Simulation summary

crystal & space group & method & remark & formation energy [eV per atom] \\
\hline
vanadium ruthenium silicide VRuSi & F$\bar{4}$3m, cubic & GGA-PBE & doubtful: it includes the strain energy of another functional's geometry & -0.23 \\